Simulation summary

DFT (PBEsol) predicts that YBiO4 [P2/c] (remark: doubtful: two programs disagree under PBEsol) has a static dielectric constant of 27.0.

DFT (PBEsol) gives Cs2Pb2BrCl5 [Cm] a static dielectric constant of 15.7.

DFT (r2SCAN) predicts that Cl2 Cu1 K1 [R$\bar{3}$m] (+1% biaxial strain in the (0001) plane) has a static dielectric constant of 3.3.

DFT (r2SCAN) gives Ag2 Au1 Rb1 S2 [C2/m] (+1.6% biaxial strain in the (010) plane, other dimensions held) a static dielectric constant of 8.2.

DFT (PBEsol) predicts that La1 Na1 S1 Se2 Sr1 [Cmcm] has a static dielectric constant of 19.4.

DFT (r2SCAN) predicts that Na2 Se1 [Fdd2] has a static dielectric constant of 8.4.

r²SCAN+D3(BJ) gives As1 Cs2 Li1 Na3 Sb1 [Pm] (remark: doubtful) a static dielectric constant of 11.4.

DFT (PBEsol) predicts that Al1 Cu1 In1 Li1 S1 Te3 [P1] (remark: doubtful) has a static dielectric constant of 11.3.